DFT results

r²SCAN on HSE06 geometries gives a vacancy of O next to a vacancy of O in alpha-Al2O3 (R-3c) (charge +1, spin 1/2, about Ci symmetry, nucleus: O with 4 Al at 1.86 to 1.99 Å, 1.94 Å from the atom with the most spin, mean of 2 alike) a C_Q(¹⁷O) of 1.78 MHz and a site spin magnetisation (Voronoi-cell integration) of 0.026 electrons.